Simulation summary

- TiCoSi (P21/m): r²SCAN magnetisation 0.003 T, spin polarisation at Fermi level -6 %